First-principles data

formula	symmetry	case	expt.	theory	remark	result
BiNi2O6Ti	Pnma, #62	-	-	r2SCAN+U+rVV10	-	V/N 11.1 Å³/atom
BaIr2O6	P-31m, #162	-	-	DFT (r2SCAN)	-	V/N 15.1 Å³/atom
Fe3GaSn2	P6/mmm, #191	-	-	DFT (r2SCAN)	-	shear modulus μ 63 GPa; E 157 GPa
S4Se6W3(1 0 0) surface	C2, #5	-	-	r2SCAN+rVV10	-	surface energy per unit area 1.41 J/m²
marcasite-type MnSb2	Pnnm	-	-	DFT (PBEsol)	-	ΔEf 0.01 eV atom⁻¹
FeAl15C12	R3m	double counting: fixed, bands: r2scan, kelvin: 600	-	r2SCAN+DMFT at 600 K with a fixed double counting, paramagnetic	-	paramagnetic DMFT band gap 0.0 eV; largest persistent on-site moment along one axis in the paramagnetic DMFT solution 1.05 μ_B; largest instantaneous local magnetic moment along one axis from DMFT 1.78 μ_B
rock-salt germanium monoselenide	Fm-3m, #225	-	-	G0W0@HSE06 with spin-orbit coupling	-	E_inv (G0W0, negative for inverted bands) 0.11 eV; G₀W₀ margin of the topological class 0.11 eV; lasting inversion energy from one-shot GW 0.11 eV
B6Be4H27Li(1 0 1) surface	P-4, #81	-	-	DFT (r2SCAN)	-	surface energy per unit area 0.02 J/m²
CaMg3Te4	P4/mmm	-	-	r2SCAN+rVV10	-	B0 48 GPa
O7Ti2W	P21, #4	-	-	r2SCAN+rVV10	-	ΔEf -2.94 eV atom⁻¹
L12 HfPt3	-	-	HfPt3 (P63/mmc): formation enthalpy -513 kJ/mol, or -1.33 eV/atom (298 K)	the RPA on formation and cohesion (on r2SCAN's orbitals)	-	RPA formation energy -1.13 eV atom⁻¹; RPA cohesive energy 6.90 eV atom⁻¹
InMg3Sr	Fm-3m, #225	-	-	DFT (r2SCAN)	-	ΔEf -0.21 eV atom⁻¹
Fe3In4MnO12	Pmmn, #59	-	-	r2SCAN+U+rVV10	-	net spin moment 0.00 μB/atom
CVZn	P2/m, #10	-	-	DFT (r2SCAN)	-	net spin moment 0.00 μB/atom
S2Sb2Se	Pnma, #62	-	-	HSE06+D3	-	V/N 23.6 Å³/atom
BeCd6Cr16NiS32	Cm, #8	-	-	hybrid DFT (HSE06)	-	computed bandgap 1.60 eV
N5ScZr3	P63/mmc, #194	-	-	DFT (r2SCAN)	-	V/N 14.4 Å³/atom
BaGdO	P4/nmm, #129	-	-	DFT (r2SCAN)	-	calculated density 4.94 g/cm3; cohesive energy per atom 4.97 eV atom⁻¹; DOS at the Fermi level 0.48 per eV per atom
Zr3SiO8	I-42m	-	-	DFT (r2SCAN)	-	V/N 10.7 Å³/atom
wolframite-type manganese(II) molybdate	-	-	MnMoO4 (α, C2/m): density 4.05 g/cm³ (297 K, pycnometry)	DFT (r2SCAN)	-	calculated density 5.32 g/cm3; decomposition energy ΔEd (compound minus competing phases) -58 meV atom⁻¹; cohesive energy per atom 5.53 eV atom⁻¹
As2Li2Mg	R-3m, #166	-	-	r2SCAN+rVV10	the crystal is unstable	exothermicity of the O2 uptake reaction 10.09 eV per molecule
Y4CoPd11	I4/mmm	-	-	DFT (r2SCAN)	-	B0 134 GPa
Zn3V2N5	Cmc21	double counting: fixed, bands: pbesol, kelvin: 600	-	PBEsol+DMFT at 600 K with a fixed double counting, paramagnetic	-	paramagnetic DMFT band gap 0.0 eV; DMFT mass renormalization 1.30; γ per formula unit (DMFT) 14.4 mJ/(mol K²); largest persistent on-site moment along one axis in the paramagnetic DMFT solution 0.32 μ_B; largest instantaneous local magnetic moment along one axis from DMFT 1.64 μ_B
Cu2O5Ti	P-1, #2	-	-	DFT (r2SCAN)	-	V/N 11.2 Å³/atom